1. monoclinic HfO2, gold on the hafnium site, charge -3, atom: O with 2 Hf at 1.99 to 2.17 Å, 1 Au at 2.01 Å and 2 O at 2.42 to 2.58 Å, 2.0 Å from the defect: DFT (r2SCAN) O Bader charge q (ground state) -1.14 e, Δq_Bader(O) relative to the pristine bulk 0.15 e
2. second transition state in the aqueous cleavage of the Hf-O bond of HfF3-OSi(OH)3 (a cluster model of a silicate of Hf) by HF2⁻, 3 further explicit waters, etchant at 1 mol/L, a path on which the metal first binds the new group; at this point: H transfer: ωB97M-V/SMD//B3LYP-D4 Wiberg index of the scissile Hf–O bond to the leaving group 0.43, IAO atomic charge at the Hf centre 1.88 e, IAO charge on the leaving O -0.92 e